| Formula | Space group | Theory | E_hull [meV/atom] | Cohesive energy [eV/atom] | Theoretical density [g/cc] | Formation energy with SOC [eV/atom] |
|---|---|---|---|---|---|---|
| PuPdP | P6₃/mmc, No. 194 | DFT (r2SCAN) | 0.0 | 4.77 | 10.75 | -1.157 |